Crystal; Space group; System; Method; Remark; Result
ZrTaMn; No. 74; -1% isotropic strain within the (010) plane; DFT-PBE; -; "density of states within about 0.2 eV of the Fermi energy 0.795 states/eV per atom; strain energy 3.167 meV per atom; average in-plane stress (σ_xx + σ_yy)/2 (tensile > 0) -2.780 GPa"
TiTaSi₄; No. 22; at 16 gigapascals; WC; -; density of states within about 0.2 eV of the Fermi energy 0.240 states/eV per atom
MoCo₂; No. 227; +2.4% isotropic strain within the (001) plane; rev-vdW-DF2; -; "density of states within about 0.2 eV of the Fermi energy 1.713 states/eV per atom; near-E_F spin polarization -21.67 %; largest on-site spin moment 0.613 Bohr magnetons"
Ce₃In; No. 221; +1.5% isotropic strain within the (110) plane; WC; -; "density of states within about 0.2 eV of the Fermi energy 3.301 states/eV per atom; average band velocity magnitude at E_F 1.208 10⁵ m/s; near-E_F spin polarization 35.57 %; largest on-site spin moment 0.613 Bohr magnetons"
TiHf3C3N; R3m; -; DFT (LDA); -; density of states within about 0.2 eV of the Fermi energy 0.194 states/eV per atom
SrRuO3; Cmcm; -; DFT-PBEsol; -; "density of states within about 0.2 eV of the Fermi energy 0.624 states/eV per atom; energy difference ΔE with respect to the I4/mcm phase 27.32 meV per atom"
ordered TaAs₀.₅P₀.₅; No. 44; +4.5% [010] uniaxial strain; DFT-PBE; doubtful: the average over energy may be far from the value at the Fermi level itself, and can even change the other way; density of states within about 0.2 eV of the Fermi energy 0.141 states/eV per atom
ordered NiGa₀.₅Al₀.₅; No. 123; +1% isotropic strain within the (110) plane; DFT-PBE; -; "density of states within about 0.2 eV of the Fermi energy 0.430 states/eV per atom; average band velocity magnitude at E_F 6.816 10⁵ m/s; strain energy 1.119 meV per atom; average in-plane stress (σ_xx + σ_yy)/2 (tensile > 0) 1.361 GPa"
ScCu₂; No. 139; at 5 gigapascals; DFT-r2SCAN; -; "density of states within about 0.2 eV of the Fermi energy 0.341 states/eV per atom; average band velocity magnitude at E_F 5.469 10⁵ m/s"
SrSn₃; No. 221; cell parameters taken from SrPb₃; PBE+D3(BJ); doubtful; "density of states within about 0.2 eV of the Fermi energy 0.400 states/eV per atom; average band velocity magnitude at E_F 4.683 10⁵ m/s"
TiCoNiAl; P4mm; -; DFT-PBE; -; "density of states within about 0.2 eV of the Fermi energy 0.799 states/eV per atom; average band velocity magnitude at E_F 2.666 10⁵ m/s; near-E_F spin polarization 8.29 %; largest on-site spin moment 0.714 Bohr magnetons"
GaBAsSb; No. 25; -; DFT-PBEsol; doubtful; density of states within about 0.2 eV of the Fermi energy 0.064 states/eV per atom
Ti₄CdAlC₂; No. 187; +1.6% isotropic strain within the (101̄0) plane; AM05; -; density of states within about 0.2 eV of the Fermi energy 0.516 states/eV per atom
Ir₂Cu₃Al₃; No. 187; at 4 gigapascals; DFT-PBE; -; density of states within about 0.2 eV of the Fermi energy 0.407 states/eV per atom
Nb2W3C2N3; P-6m2; +1% biaxial strain in the (0001) plane; DFT-r2SCAN; -; "density of states within about 0.2 eV of the Fermi energy 0.235 states/eV per atom; strain energy 5.226 meV per atom; average in-plane stress (σ_xx + σ_yy)/2 (tensile > 0) 7.781 GPa"
NbGa₂; No. 180; -; DFT-PBE; -; density of states within about 0.2 eV of the Fermi energy 0.712 states/eV per atom